[r2SCAN with semicore states] amorphous In-Ga-O with In:Ga = 3:1, Ga atom (bonded to 4 O at 1.81 to 1.90 Å) (the higher in coupling of 2 such), defect-free, quenched sample 2 (remark: such values missed their lab check; a learned potential made the glass): C_Q(⁷¹Ga) = 16.9 MHz
[DFT (r2SCAN)] InGaZnO4 in a low-density amorphous state at 5.53 g/cm³, Ga atom (bonded to 4 O; 3.50 Å from the defect) at an O vacancy holding one H (charge +1; as H on metal; the missing O was bonded to 1 In, 1 Ga and 2 Zn; nearest metals Ga at 1.9 Å, Zn at 2.0 Å, In at 2.3 Å, Zn at 2.6 Å and Ga at 3.5 Å) (remark: such values missed their lab check; a learned potential made the glass): C_Q(⁷¹Ga) = 12.4 MHz, EFG asymmetry parameter η = 0.57
[r2SCAN with semicore states] amorphous oxide with a metal composition of In:Ga:Zn = 1:1:4, Ga atom (bonded to 4 O at 1.81 to 1.87 Å) (the higher in coupling of 2 such), defect-free, quenched sample 3 (remark: such values missed their lab check; a learned potential made the glass): C_Q(⁷¹Ga) = -11.0 MHz
[HSE06 on r2SCAN geometries] amorphous Ga-Zn-O with Ga:Zn = 1:5, Ga atom (bonded to 4 O; 3.82 Å from the defect) at an O vacancy holding two H (charge +2; as one H on metal and a hydroxyl; the missing O was bonded to 2 Ga and 1 Zn; nearest metals Ga at 1.4 Å, Zn at 1.9 Å, Ga at 2.3 Å, Zn at 3.6 Å and Zn at 3.6 Å) (remark: such values missed their lab check; a learned potential made the glass; includes a lasting rearrangement of the glass): C_Q(⁷¹Ga) = 16.4 MHz